Relaxed structures from a DFT study of Ni on Al's site in Ga7AlAs8 (F-43m)

They can include metastable forms and reference structures, such as a clean host or a free molecule. Learned potentials proposed many of the starting structures, and made any amorphous part.

A periodic cell (Al3As32Ga28Ni, charge +2, net moment 3 μB), relaxed in HSE06:
64
Lattice="0 11.3396 0 -11.3396 0 0 0 0 11.3396" pbc="T T T"
Al -0.004 5.677 0.02
Al -5.66 11.331 0.02
As -7.082 1.434 1.417
As -1.415 1.414 1.407
As -4.251 4.249 1.407
As -9.903 4.255 1.418
As -7.087 7.086 1.407
As -1.441 7.08 1.423
As -9.922 9.921 1.408
As -4.256 9.895 1.422
Ga -8.493 0.022 2.827
Ga -11.314 2.842 2.827
Ga 0.001 8.512 2.821
Ga -2.825 11.337 2.82
Ga -5.657 2.869 2.854
Ga -8.467 5.68 2.853
Ga -2.854 5.702 2.868
Ga -5.634 8.482 2.867
As -4.257 1.404 4.237
As -1.411 4.249 4.236
As -9.933 7.079 4.237
As -7.087 9.924 4.236
As -1.435 9.902 4.239
As -9.919 1.417 4.255
As -7.025 4.312 4.315
As -4.347 6.99 4.324
Ga -2.808 2.822 5.634
Ga -8.513 8.527 5.634
Ga -2.857 8.478 5.637
Al -0.001 11.334 5.646
Ga -5.659 0.008 5.677
Ga -8.47 2.865 5.658
Ga -11.328 5.677 5.677
Ni -5.679 5.654 5.774
As -4.245 4.22 7.048
As -7.113 7.087 7.044
As -7.092 1.415 7.081
As -1.411 1.406 7.082
As -9.922 4.244 7.08
As -1.427 7.084 7.072
As -9.929 9.924 7.082
As -4.252 9.909 7.072
Ga -8.494 0.007 8.5
Ga -2.827 0.005 8.499
Ga -11.328 2.842 8.5
Ga -5.637 2.838 8.497
Ga -8.497 5.698 8.496
Ga -2.835 5.668 8.481
Ga -11.33 8.509 8.499
Ga -5.669 8.499 8.479
As -9.921 1.416 9.916
As -4.261 1.394 9.925
As -7.089 4.247 9.894
As -1.414 4.249 9.914
As -9.94 7.076 9.924
As -4.259 7.077 9.898
As -7.086 9.922 9.913
As -1.423 9.914 9.911
Ga -11.329 0.006 11.332
Ga -8.489 2.848 11.334
Ga -2.822 2.839 11.329
Ga -5.656 5.679 11.335
Ga -8.496 8.514 11.328
Ga -2.831 8.505 11.336

A periodic cell (Al3As32Ga28Ni, charge +2, net moment 1 μB), relaxed in DD-RSH-CAM:
64
Lattice="0 11.3396 0 -11.3396 0 0 0 0 11.3396" pbc="T T T"
Ga -11.324 0.012 0.001
Ga -5.665 5.671 0.001
Ga -2.822 8.514 0.01
As -7.088 1.392 1.389
As -1.426 1.415 1.419
As -9.943 4.247 1.389
As -4.246 4.26 1.426
As -7.076 7.089 1.426
As -1.411 7.084 1.417
As -9.922 9.91 1.419
As -4.252 9.925 1.419
Ga -8.493 0.006 2.834
Ga -2.827 0 2.844
Ga -11.329 2.842 2.835
Ga -5.657 2.83 2.81
Ga -8.506 5.678 2.811
Ga -11.336 8.508 2.844
Ga -2.845 5.721 2.86
Ga -5.616 8.491 2.86
As -7.153 4.183 4.185
As -1.426 4.254 4.242
As -7.081 9.91 4.243
As -9.954 1.38 4.255
As -4.255 1.426 4.255
As -4.302 7.034 4.31
As -9.91 7.081 4.255
As -1.424 9.912 4.26
Ga -8.515 2.822 5.648
Ni -5.745 5.591 5.643
Ga -2.846 8.489 5.643
Ga -5.666 0.008 5.663
Ga -2.831 2.86 5.681
Ga -11.328 5.67 5.663
Ga -8.475 8.505 5.681
Al -0.014 11.322 5.669
As -7.076 1.432 7.074
As -1.406 1.418 7.089
As -9.904 4.26 7.074
As -4.259 4.268 7.089
As -7.067 7.077 7.089
As -1.414 7.089 7.076
As -9.918 9.93 7.088
As -4.247 9.921 7.076
Ga -8.48 0.016 8.491
Ga -2.823 0.016 8.502
Ga -11.32 2.856 8.491
Ga -5.635 2.853 8.499
Ga -8.482 5.702 8.5
Ga -2.826 5.688 8.492
Ga -11.319 8.513 8.502
Ga -5.647 8.51 8.493
As -9.923 1.413 9.912
As -4.256 1.406 9.934
As -7.083 4.253 9.917
As -1.417 4.252 9.91
As -9.93 7.08 9.934
As -4.25 7.085 9.927
As -7.084 9.919 9.91
As -1.416 9.919 9.921
Ga -8.49 2.846 11.329
Ga -2.827 2.851 11.334
Al -0.013 5.685 11.334
Ga -8.485 8.509 11.334
Al -5.651 11.323 11.335

A periodic cell (Al3As32Ga28Ni, charge +1, net moment 2 μB), relaxed in DD-RSH-CAM:
64
Lattice="0 11.3396 0 -11.3396 0 0 0 0 11.3396" pbc="T T T"
Ga -11.328 0.015 0.001
Al -0.004 5.686 0.001
Ga -2.83 8.516 0.01
Al -5.656 11.316 0.003
As -7.087 1.396 1.39
As -1.427 1.417 1.416
As -9.938 4.254 1.398
As -4.244 4.259 1.417
As -7.078 7.093 1.41
As -1.415 7.084 1.412
As -9.923 9.914 1.407
As -4.26 9.918 1.427
Ga -8.5 0.011 2.835
Ga -2.835 0.007 2.845
Ga -11.33 2.844 2.84
Ga -5.664 2.842 2.821
Ga -8.508 5.696 2.816
Ga -0.004 8.518 2.839
Ga -2.845 5.715 2.862
Ga -5.632 8.489 2.868
As -7.155 4.207 4.184
As -1.427 4.249 4.243
As -9.927 7.089 4.246
As -7.09 9.921 4.24
As -9.952 1.388 4.256
As -4.256 1.434 4.256
As -4.3 7.037 4.296
As -1.431 9.918 4.257
Ga -2.85 8.488 5.646
Ga -5.664 0.008 5.665
Ga -8.513 2.833 5.653
Ga -2.816 2.846 5.704
Ni -5.706 5.572 5.661
Ga -11.331 5.668 5.665
Ga -8.479 8.502 5.686
Al -0.004 11.315 5.672
As -7.074 1.437 7.073
As -1.392 1.399 7.083
As -4.231 4.249 7.096
As -9.916 4.256 7.081
As -7.068 7.065 7.053
As -1.415 7.088 7.078
As -9.911 9.926 7.079
As -4.246 9.923 7.079
Ga -8.482 0.017 8.491
Ga -2.822 0.016 8.51
Ga -11.326 2.848 8.502
Ga -5.626 2.851 8.504
Ga -8.48 5.707 8.49
Ga -2.818 5.682 8.503
Ga -11.318 8.515 8.502
Ga -5.66 8.497 8.482
As -9.915 1.415 9.913
As -4.265 1.397 9.938
As -7.083 4.252 9.908
As -1.41 4.257 9.919
As -9.93 7.077 9.925
As -4.251 7.083 9.918
As -7.08 9.919 9.899
As -1.417 9.916 9.918
Ga -2.83 2.847 11.334
Ga -8.488 2.852 11.334
Ga -5.663 5.668 11.338
Ga -8.488 8.512 11.328

A periodic cell (Al3As32Ga28Ni, charge -1, net moment 2 μB), relaxed in DD-RSH-CAM:
64
Lattice="0 11.3396 0 -11.3396 0 0 0 0 11.3396" pbc="T T T"
Ga -8.496 2.84 0.001
Ga -5.669 5.669 0.005
As -7.075 1.413 1.412
As -1.418 1.413 1.418
As -4.248 4.248 1.424
As -9.924 4.26 1.414
As -7.088 7.089 1.426
As -1.393 7.079 1.392
As -9.921 9.917 1.419
As -4.256 9.943 1.393
Ga -8.5 0.002 2.837
Ga -2.84 0.001 2.839
Ga -11.335 2.835 2.837
Ga -2.825 5.695 2.822
Ga -11.336 8.496 2.839
Ga -5.64 8.512 2.823
Ga -5.699 2.854 2.854
Ga -8.482 5.637 2.855
As -1.426 4.25 4.247
As -4.211 7.125 4.211
As -7.086 9.909 4.246
As -9.934 1.402 4.26
As -4.255 1.425 4.254
As -7.077 4.258 4.287
As -9.912 7.08 4.253
As -1.393 9.943 4.255
Ga -8.499 2.836 5.643
Ni -5.624 5.711 5.625
Ga -2.824 8.513 5.64
Al -11.335 0.001 5.677
Ga -2.856 2.853 5.697
Ga -0.004 5.668 5.667
Ga -8.482 8.479 5.697
Ga -5.668 11.331 5.666
As -7.083 1.419 7.082
As -1.414 1.414 7.076
As -9.916 4.252 7.082
As -4.286 4.258 7.078
As -7.077 7.05 7.078
As -1.425 7.088 7.085
As -9.922 9.921 7.074
As -4.249 9.911 7.086
Ga -2.838 0 8.5
Ga -5.645 2.836 8.498
Ga 0 2.838 8.496
Ga -2.855 5.638 8.481
Ga -8.499 5.691 8.499
Ga -11.335 8.499 8.5
Ga -5.698 8.48 8.482
Ga -8.498 11.335 8.496
As -9.916 1.42 9.918
As -4.26 1.403 9.932
As -7.082 4.253 9.915
As -1.414 4.259 9.922
As -9.933 7.076 9.932
As -4.255 7.079 9.911
As -7.077 9.923 9.921
As -1.42 9.916 9.921
Al -5.676 0 11.334
Ga -2.837 2.834 11.335
Al -11.335 5.659 11.333
Ga -8.501 8.499 11.334
Ga -2.841 8.495 11.335
Ga -11.336 11.338 11.335

A periodic cell (Al3As32Ga28Ni, charge -2, net moment 1 μB), relaxed in DD-RSH-CAM:
64
Lattice="0 11.3396 0 -11.3396 0 0 0 0 11.3396" pbc="T T T"
Al 0.001 5.662 0.006
Al -5.673 11.336 0.006
As -7.074 1.418 1.413
As -1.422 1.415 1.415
As -9.917 4.261 1.413
As -4.247 4.252 1.422
As -7.085 7.089 1.422
As -1.41 7.072 1.404
As -9.921 9.914 1.415
As -4.265 9.927 1.405
Ga -8.502 0.005 2.835
Ga -11.331 2.833 2.834
Ga -0.003 8.494 2.837
Ga -2.842 11.334 2.836
Ga -5.711 2.871 2.865
Ga -8.465 5.624 2.865
Ga -2.859 5.714 2.859
Ga -5.622 8.477 2.858
As -4.252 1.426 4.249
As -1.422 4.247 4.244
As -9.91 7.084 4.249
As -7.089 9.914 4.244
As -9.926 1.41 4.266
As -7.017 4.319 4.303
As -4.304 7.032 4.281
As -1.412 9.924 4.26
Ga -8.461 2.875 5.608
Ga -2.869 8.466 5.608
Ga -2.84 2.843 5.707
Ni -5.623 5.712 5.724
Ga -0.003 5.669 5.666
Ga -8.493 8.496 5.707
Ga -5.667 11.333 5.666
Al 0 11.335 5.661
As -4.274 4.26 7.038
As -7.075 7.062 7.037
As -7.075 1.436 7.076
As -1.396 1.401 7.079
As -9.9 4.261 7.076
As -1.433 7.086 7.084
As -9.934 9.94 7.079
As -4.25 9.902 7.083
Ga -8.488 0.007 8.488
Ga -11.329 2.848 8.487
Ga -5.611 2.856 8.478
Ga -2.861 5.612 8.469
Ga -8.48 5.725 8.478
Ga -5.723 8.474 8.469
Ga 0 8.496 8.496
Ga -2.84 11.335 8.495
As -9.916 1.421 9.911
As -4.264 1.393 9.934
As -7.081 4.255 9.898
As -1.405 4.262 9.925
As -9.943 7.071 9.934
As -4.251 7.083 9.9
As -7.074 9.93 9.924
As -1.42 9.916 9.919
Ga -11.335 0 11.334
Ga -8.49 2.845 11.331
Ga -2.841 2.836 11.329
Ga -5.667 5.669 11.334
Ga -8.501 8.495 11.329
Ga -2.843 8.494 11.335

A periodic cell (Al3As32Ga28Ni, charge -3), relaxed in DD-RSH-CAM:
64
Lattice="0 11.3396 0 -11.3396 0 0 0 0 11.3396" pbc="T T T"
As -7.092 1.402 1.39
As -1.428 1.41 1.415
As -9.933 4.244 1.391
As -4.261 4.249 1.434
As -7.087 7.075 1.435
As -1.425 7.069 1.413
As -9.927 9.908 1.414
As -4.267 9.911 1.414
Ga -0.009 2.836 2.838
Ga -0.001 8.48 2.841
Ga -8.501 11.327 2.837
Ga -2.855 11.335 2.842
Ga -5.749 2.869 2.863
Ga -8.466 5.587 2.865
Ga -2.902 5.735 2.89
Ga -5.601 8.434 2.891
As -9.939 1.396 4.249
As -4.264 1.438 4.249
As -1.447 4.249 4.249
As -9.898 7.072 4.249
As -7.089 9.89 4.249
As -6.973 4.362 4.329
As -1.425 9.91 4.251
As -4.392 6.943 4.379
Ga -8.448 2.889 5.562
Ga -2.902 8.434 5.586
Ga -2.88 2.87 5.735
Ni -5.686 5.649 5.667
Ga -0.004 5.663 5.663
Ga -8.466 8.455 5.735
Ga -5.673 11.332 5.663
Al -0.011 11.324 5.653
As -4.346 4.363 6.959
As -6.972 6.989 6.96
As -1.404 1.403 7.077
As -7.075 1.459 7.061
As -9.877 4.261 7.063
As -1.449 7.077 7.077
As -9.932 9.932 7.077
As -4.258 9.887 7.077
Ga -5.577 2.888 8.435
Ga -8.448 5.76 8.435
Ga -8.485 0.017 8.47
Ga -11.319 2.85 8.47
Ga -2.88 5.586 8.453
Ga -5.749 8.455 8.453
Ga -0.007 8.486 8.487
Ga -2.85 11.329 8.489
As -9.918 1.417 9.906
As -4.263 1.397 9.928
As -1.403 4.244 9.918
As -7.076 4.26 9.864
As -9.94 7.073 9.928
As -4.261 7.074 9.884
As -7.092 9.932 9.918
As -1.429 9.906 9.913
Ga -2.85 2.837 11.335
Ga -8.485 2.851 11.306
Ga -5.674 5.662 11.329
Al -0.012 5.667 11.337
Ga -8.499 8.485 11.335
Ga -2.855 8.481 11.33
Al -5.668 11.323 11.336
Ga -0.004 11.333 11.329

A periodic cell (Al3As32Ga28Ni, charge +3, net moment 2 μB), relaxed in DD-RSH-CAM:
64
Lattice="0 11.3396 0 -11.3396 0 0 0 0 11.3396" pbc="T T T"
Ga -2.819 8.515 0.006
As -7.085 1.393 1.396
As -1.426 1.416 1.42
As -9.943 4.25 1.395
As -4.247 4.26 1.426
As -7.075 7.088 1.427
As -1.414 7.086 1.427
As -9.919 9.909 1.421
As -4.249 9.921 1.426
Ga -8.495 0.008 2.826
Ga -2.825 -0.001 2.839
Ga -11.328 2.84 2.825
Ga -5.652 2.828 2.809
Ga -8.506 5.68 2.809
Ga -11.335 8.509 2.839
Ga -2.847 5.715 2.851
Ga -5.619 8.489 2.851
As -7.153 4.18 4.183
As -1.421 4.253 4.25
As -7.083 9.913 4.249
As -9.955 1.381 4.261
As -4.252 1.422 4.259
As -4.298 7.036 4.315
As -9.91 7.083 4.26
As -1.429 9.906 4.262
Ga -8.514 2.82 5.641
Ni -5.747 5.596 5.637
Ga -2.848 8.489 5.642
Ga -5.668 0.009 5.657
Ga -2.831 2.859 5.677
Ga -11.326 5.67 5.657
Ga -8.478 8.507 5.679
Al -0.018 11.319 5.663
As -7.079 1.43 7.086
As -1.404 1.419 7.088
As -9.904 4.255 7.085
As -4.258 4.27 7.087
As -7.069 7.082 7.093
As -1.411 7.089 7.087
As -9.92 9.933 7.089
As -4.247 9.927 7.088
Ga -8.483 0.011 8.49
Ga -2.819 0.02 8.498
Ga -11.324 2.853 8.49
Ga -5.633 2.854 8.49
Ga -8.484 5.703 8.492
Ga -2.829 5.687 8.49
Ga -11.317 8.515 8.498
Ga -5.648 8.509 8.492
As -9.918 1.417 9.918
As -4.258 1.406 9.937
As -7.088 4.248 9.92
As -1.416 4.254 9.915
As -9.931 7.078 9.94
As -4.249 7.087 9.934
As -7.081 9.921 9.917
As -1.414 9.921 9.927
Ga -11.322 0.013 11.333
Ga -8.491 2.845 11.332
Ga -2.828 2.85 11.323
Ga -5.669 5.668 11.328
Al -0.016 5.686 11.335
Ga -8.485 8.508 11.325
Al -5.648 11.322 11.336

A periodic cell (Al3As32Ga28Ni, net moment 1 μB), relaxed in DD-RSH-CAM:
64
Lattice="0 11.3396 0 -11.3396 0 0 0 0 11.3396" pbc="T T T"
Ga -11.336 0 0
Ga -8.492 2.843 0.005
Ga -5.665 5.669 0.003
As -7.082 1.412 1.418
As -1.422 1.417 1.414
As -9.924 4.253 1.418
As -4.247 4.254 1.424
As -7.08 7.088 1.423
As -1.393 7.08 1.39
As -9.92 9.914 1.414
As -4.256 9.943 1.39
Ga -8.497 0 2.844
Ga -2.832 0 2.837
Ga -11.335 2.839 2.844
Ga -2.82 5.704 2.825
Ga -11.335 8.503 2.837
Ga -5.632 8.516 2.825
Ga -5.676 2.857 2.858
Ga -8.479 5.66 2.858
As -1.434 4.249 4.245
As -4.222 7.115 4.212
As -7.085 9.904 4.246
As -9.93 1.405 4.257
As -4.253 1.417 4.252
As -7.09 4.246 4.283
As -9.919 7.082 4.253
As -1.393 9.942 4.253
Ni -5.626 5.711 5.627
Ga -2.822 8.514 5.635
Al -11.331 0.003 5.675
Ga -8.501 2.834 5.664
Ga -2.843 2.846 5.7
Ga -0.006 5.67 5.666
Ga -8.49 8.493 5.698
Ga -5.665 11.331 5.666
As -7.08 1.412 7.083
As -1.409 1.406 7.08
As -4.293 4.243 7.064
As -9.924 4.256 7.083
As -7.094 7.044 7.064
As -1.434 7.085 7.082
As -9.928 9.925 7.081
As -4.251 9.902 7.081
Ga -8.498 0 8.501
Ga -2.837 0.002 8.501
Ga -11.337 2.839 8.5
Ga -5.647 2.838 8.501
Ga -2.855 5.644 8.478
Ga -8.497 5.688 8.502
Ga -11.334 8.499 8.501
Ga -5.691 8.48 8.479
As -9.921 1.416 9.922
As -4.264 1.402 9.928
As -7.084 4.251 9.917
As -1.415 4.255 9.918
As -9.933 7.073 9.927
As -4.257 7.078 9.906
As -7.081 9.919 9.917
As -1.424 9.913 9.916
Al -5.671 0.004 11.335
Ga -2.839 2.84 11.334
Al -11.33 5.666 11.336
Ga -8.496 8.497 11.335
Ga -2.837 8.499 11.336

A periodic cell (Al3As32Ga28Ni, charge +2, net moment 3 μB), relaxed in DD-RSH-CAM:
64
Lattice="0 11.3396 0 -11.3396 0 0 0 0 11.3396" pbc="T T T"
Al -0.003 5.677 0.025
Al -5.66 11.331 0.025
As -7.082 1.426 1.41
As -1.417 1.41 1.411
As -4.247 4.247 1.405
As -9.91 4.255 1.411
As -7.09 7.09 1.404
As -1.435 7.074 1.417
As -9.926 9.919 1.411
As -4.262 9.901 1.417
Ga -8.493 0.02 2.826
Ga -11.316 2.843 2.826
Ga -5.664 2.862 2.841
Ga -8.474 5.674 2.841
Ga -0.004 8.507 2.821
Ga -2.83 11.332 2.821
Ga -2.851 5.701 2.857
Ga -5.636 8.486 2.856
As -4.255 1.406 4.24
As -1.413 4.249 4.239
As -9.931 7.082 4.24
As -7.088 9.923 4.239
As -1.42 9.917 4.244
As -9.931 1.406 4.255
As -7.066 4.272 4.264
As -4.308 7.029 4.291
Ga -2.806 2.823 5.647
Ga -8.48 2.856 5.64
Ga -8.512 8.528 5.648
Ga -2.847 8.489 5.626
Ga -5.66 0.008 5.673
Ga -11.328 5.676 5.674
Al -0.001 11.333 5.651
Ni -5.674 5.654 5.776
As -7.088 1.419 7.08
As -1.403 1.4 7.076
As -9.917 4.248 7.08
As -4.205 4.191 7.099
As -7.139 7.125 7.093
As -1.428 7.085 7.076
As -9.935 9.931 7.076
As -4.252 9.908 7.076
Ga -8.493 0.008 8.492
Ga -2.827 0.008 8.495
Ga -11.328 2.844 8.492
Ga -5.631 2.828 8.502
Ga -8.505 5.705 8.5
Ga -2.818 5.657 8.494
Ga -11.328 8.509 8.495
Ga -5.681 8.516 8.491
As -9.917 1.419 9.915
As -4.264 1.381 9.939
As -7.081 4.255 9.891
As -1.397 4.25 9.93
As -9.953 7.072 9.937
As -4.261 7.075 9.895
As -7.085 9.939 9.928
As -1.429 9.908 9.914
Ga -11.328 0.007 11.325
Ga -2.822 2.837 11.325
Ga -8.482 2.854 11.327
Ga -5.659 5.676 11.331
Ga -8.499 8.515 11.324
Ga -2.838 8.498 11.334

A periodic cell (Al3As32Ga28Ni, charge +2, net moment 1 μB), relaxed in DD-RSH-CAM:
64
Lattice="0 11.3396 0 -11.3396 0 0 0 0 11.3396" pbc="T T T"
Al -0.004 5.692 0.01
Ga -2.835 8.516 0.003
Al -5.665 11.323 0.011
As -7.087 1.41 1.404
As -1.416 1.413 1.417
As -9.928 4.247 1.404
As -4.246 4.255 1.419
As -7.077 7.09 1.409
As -1.421 7.082 1.419
As -9.921 9.918 1.412
As -4.257 9.917 1.422
Ga -8.504 0.018 2.826
Ga -2.835 0.002 2.827
Ga -11.334 2.847 2.831
Ga -5.676 2.858 2.827
Ga -8.506 5.695 2.811
Ga -5.644 8.496 2.847
Ga -0.008 8.518 2.824
Ga -2.862 5.715 2.852
As -4.255 1.42 4.25
As -7.117 4.255 4.231
As -1.422 4.26 4.244
As -9.925 7.086 4.247
As -7.082 9.92 4.244
As -9.938 1.4 4.257
As -4.314 7.037 4.301
As -1.422 9.918 4.252
Ga -8.505 2.849 5.642
Ga -2.859 8.494 5.626
Ga -5.668 0.012 5.667
Ga -2.816 2.838 5.659
Ni -5.644 5.568 5.712
Ga -11.332 5.671 5.665
Ga -8.487 8.506 5.658
Al -0.004 11.323 5.653
As -7.062 7.055 7.047
As -7.084 1.427 7.08
As -1.395 1.395 7.088
As -9.913 4.251 7.086
As -1.415 7.093 7.071
As -9.913 9.921 7.08
As -4.247 9.915 7.081
As -4.183 4.196 7.167
Ga -8.495 0.011 8.488
Ga -2.832 0.009 8.498
Ga -11.331 2.848 8.492
Ga -5.657 2.825 8.52
Ga -8.49 5.705 8.481
Ga -2.805 5.703 8.515
Ga -11.327 8.511 8.492
Ga -5.679 8.504 8.475
As -9.915 1.414 9.916
As -4.254 1.385 9.949
As -1.397 4.247 9.937
As -7.087 4.254 9.909
As -9.929 7.075 9.928
As -4.254 7.09 9.921
As -7.084 9.925 9.915
As -1.415 9.91 9.918
Ga -11.336 0.013 11.324
Ga -2.834 2.844 11.332
Ga -8.495 2.85 11.327
Ga -5.668 5.671 11.327
Ga -8.501 8.516 11.321

A periodic cell (Al3As32Ga28Ni, charge -1, net moment 2 μB), relaxed in HSE06:
64
Lattice="0 11.3396 0 -11.3396 0 0 0 0 11.3396" pbc="T T T"
Ga -2.854 2.844 0.001
Ga -5.672 5.67 0.003
Ga -8.499 8.49 0.002
As -7.088 1.418 1.413
As -1.421 1.427 1.412
As -9.926 4.256 1.413
As -4.263 4.259 1.44
As -7.084 7.08 1.439
As -1.409 7.088 1.404
As -9.916 9.923 1.412
As -4.256 9.934 1.404
Ga -8.504 0 2.84
Ga -2.839 0.005 2.829
Ga -0.004 2.84 2.84
Ga -2.841 5.708 2.845
Ga -11.338 8.505 2.83
Ga -5.636 8.502 2.845
Ga -5.707 2.857 2.869
Ga -8.486 5.636 2.869
As -1.406 9.938 4.245
As -9.944 1.4 4.257
As -4.255 1.421 4.251
As -7.084 4.26 4.333
As -1.432 4.256 4.254
As -9.923 7.088 4.251
As -4.234 7.109 4.263
As -7.087 9.912 4.254
Ni -5.647 5.697 5.582
Ga -2.827 8.517 5.643
Ga -5.673 0.001 5.669
Ga -8.52 2.824 5.651
Ga -2.873 2.867 5.693
Ga -0.003 5.671 5.669
Ga -8.477 8.47 5.692
Al -0.008 11.335 5.673
As -4.334 4.303 7.032
As -7.041 7.009 7.032
As -7.095 1.419 7.087
As -1.427 1.423 7.08
As -9.925 4.248 7.086
As -1.425 7.092 7.085
As -9.92 9.916 7.081
As -4.252 9.919 7.085
Ga -2.847 0.011 8.506
Ga -0.009 2.84 8.501
Ga -5.651 2.855 8.479
Ga -8.489 5.693 8.479
Ga -2.877 5.652 8.465
Ga -11.333 8.496 8.506
Ga -5.692 8.467 8.465
Ga -8.503 11.335 8.501
As -9.926 1.417 9.92
As -4.271 1.422 9.925
As -7.088 4.256 9.912
As -1.437 4.26 9.912
As -9.921 7.073 9.925
As -4.256 7.088 9.918
As -7.084 9.906 9.912
As -1.42 9.924 9.913
Ga -0.005 -0.001 11.338
Ga -8.502 2.841 11.331
Al -0.007 5.668 11.331
Ga -2.836 8.507 11.337
Al -5.675 11.336 11.332

A periodic cell (Al3As32Ga28Ni, net moment 3 μB), relaxed in DD-RSH-CAM:
64
Lattice="0 11.3396 0 -11.3396 0 0 0 0 11.3396" pbc="T T T"
Ga -11.331 0.006 0.004
Ga -5.664 5.671 0.001
Ga -2.828 8.509 0.009
As -7.085 1.394 1.392
As -1.422 1.416 1.417
As -9.941 4.25 1.391
As -4.242 4.263 1.422
As -7.073 7.094 1.422
As -1.405 7.079 1.411
As -9.92 9.913 1.416
As -4.258 9.931 1.411
Ga -8.496 0 2.839
Ga -11.335 2.84 2.839
Ga -5.662 2.827 2.813
Ga -8.509 5.674 2.813
Ga -11.338 8.507 2.844
Ga -2.83 11.337 2.843
Ga -2.847 5.717 2.86
Ga -5.619 8.488 2.86
As -7.146 4.19 4.178
As -1.426 4.254 4.242
As -7.081 9.91 4.242
As -9.95 1.386 4.253
As -4.247 1.426 4.252
As -4.292 7.044 4.298
As -9.909 7.089 4.252
As -1.415 9.921 4.263
Ga -8.513 2.823 5.648
Ni -5.74 5.596 5.65
Ga -2.849 8.487 5.642
Ga -5.665 0.001 5.661
Ga -2.831 2.853 5.699
Ga -11.334 5.67 5.661
Ga -8.483 8.505 5.699
Al -0.008 11.327 5.68
As -7.07 1.433 7.074
As -1.402 1.414 7.087
As -9.903 4.266 7.075
As -4.25 4.269 7.076
As -7.066 7.085 7.075
As -1.416 7.09 7.078
As -9.92 9.934 7.088
As -4.245 9.92 7.078
Ga -8.485 0.018 8.494
Ga -2.827 0.008 8.505
Ga -11.319 2.85 8.494
Ga -5.625 2.853 8.497
Ga -8.483 5.711 8.496
Ga -2.832 5.669 8.494
Ga -11.327 8.508 8.504
Ga -5.666 8.504 8.494
As -9.919 1.417 9.918
As -4.255 1.405 9.934
As -7.077 4.259 9.908
As -1.412 4.252 9.911
As -9.931 7.081 9.933
As -4.248 7.088 9.92
As -7.084 9.923 9.911
As -1.416 9.919 9.922
Ga -8.487 2.848 11.329
Ga -2.831 2.845 11.336
Al -0.009 5.674 11.332
Ga -8.491 8.504 11.337
Al -5.663 11.326 11.332
